Simulation summary

compound, symmetry, system, observed, functional, remark, result
rhombohedral potassium bismuthate(11-20) slab, R-3c, 12.1 Å thick layer, -, PBE, -, mean nearest-neighbour (NN) spacing 2.211 angstrom; slab thickness between the outermost nuclei 11.69 angstrom; shortest nearest-neighbor distance 1.995 angstrom
monoclinic MoTaSe4, Cm, "two-dimensional structure, 2-layer-thick film", -, r2SCAN+D3(BJ), -, mean nearest-neighbour (NN) spacing 2.551 angstrom; distance between the outermost atomic planes 9.742 angstrom; avg. interlayer spacing 6.398 angstrom
hexagonal AlInO3(10-10) slab, P6_3/mmc, 8.5 Å thick layer, -, LDA, -, electron affinity 4.77 eV
trigonal AlGa5As6, P3m1, "indium atom occupying a gallium lattice site (site 3 of 5), 1 in every 15 substituted", -, PBE+D4, doubtful: it includes the strain energy of another functional's geometry, ΔE_sub 0.37 eV
α-cristobalite silica(100) slab, P4_32_12, 7.6 Å thick layer, "SiO2 (amorphous): mean surface energy = 0.26 J/m² (296 K, total surface energy (enthalpy), heat of solution)", PBE, -, surface energy σ 0.52 J/m2
trigonal Cr3Ag2SeS5Te, P3, -, -, r²SCAN, -, density of states N(E) averaged over approximately EF ± 0.4 eV 0.330 states/eV per atom; spin polarization ratio near the Fermi energy 66.25 %; largest local magnetic moment (spin contribution) 0.857 μB
rhombohedral SnBaPCl, R3m, -, -, rev-vdW-DF2, -, cell parameter a 4.299 angstrom; cell parameter along the c axis 23.62 angstrom; crystallographic density Dx 4.249 g/cm^3; mean nearest-neighbour (NN) spacing 2.943 angstrom; avg. interlayer spacing 7.873 angstrom
FeNiSi4, R-3m, "Cr substituting for Fe, 1 in 4", -, PBE, -, density of states N(E) averaged over approximately EF ± 0.4 eV 0.407 states/eV per atom
Sc3Al2N5, C2/m, "(100) surface, 10.4 Å film", -, r²SCAN, -, theoretical lowest direct band-gap energy E_dir 1.655 eV
cubic Ca3GeS, Pm-3m, -, -, SevenNet-0 (machine-learned potential), -, volume per atom 29.2 A^3/atom
rhombohedral GeIn2Te4, R-3m, "two-dimensional structure, 1L", -, optB88-vdW, -, density of states N(E) averaged over approximately EF ± 0.2 eV 0.236 states/eV per atom
tetragonal tantalum tetratelluride, P4/mcc, -, -, RPBE, -, E_f -0.23 eV per atom
delta2-molybdenum mononitride(10-10) slab, -, 7.5 Å thick layer, MoN (phase not stated): work function = 5.33 eV (capacitor top electrode material), PBEsol, -, work function Φ 4.18 eV
Co2TiSnO6, R3, -, -, r²SCAN, -, net magnetization 0.60 μ_B/atom
FeCo4, I4/mmm, "(110) surface, 3.5 Å film", -, PBE, -, surface energy σ 2.40 J/m2
monoclinic Hf2PS2Cl, Pm, "two-dimensional structure, 2-layer-thick film", -, PBE+D3(BJ), doubtful, electron affinity 5.21 eV
WMo3S8, -, two-dimensional structure, -, GFN1-xTB (tight binding), doubtful: the cell and its end members may not have kept one structure, mixing enthalpy ΔH_mix with respect to MoS2 and WS2 in the same 2D structure -3.990 meV atom⁻¹
K4NaCl5, C2/m, "(100) surface, 6.4 Å film", -, PBE+D3(BJ), -, electron affinity 1.95 eV
rhombohedral AlGa4Sb5, R3m, -, -, PBE, without LO-TO splitting, highest phonon wavenumber at q = 0 (without LO–TO splitting) 310 cm⁻¹
cubic Zr2CaBaO6, Fm-3m, -, -, PBEsol, -, volume per atom 14.2 A^3/atom
monoclinic VTi3O8, Cm, -, -, r²SCAN, doubtful: it includes the strain energy of another functional's geometry, E_f -3.13 eV per atom
rhombohedral TaCu3Se3S, R3m, -, -, PET-OMAD-S+D3(BJ) (machine-learned potential), -, volume per atom 20.0 A^3/atom
alpha-zirconium, P6_3/mmc, "neutral vacancy, 36-atom cell, μi = μi(pure element)", "Zr (β (bcc), Im-3m): vacancy formation energy = 1.75 eV", MACE-MPA-0 (machine-learned potential), -, ΔEf 2.29 eV
monoclinic GaIn4As2Sb3, Cm, "mercury atom occupying an indium lattice site (site 3 of 4), 1 in every 12 substituted", -, PBE, -, cell parameter a 7.789 angstrom; b 4.500 angstrom; cell parameter along the c axis 18.69 angstrom; average distance from the impurity site to the 4 nearest atoms 2.748 angstrom; change in cell volume per atom -0.495 %